Computed values

LaNi8 [C2/m] was studied in r2SCAN, where its volume equals 13 Å³/atom.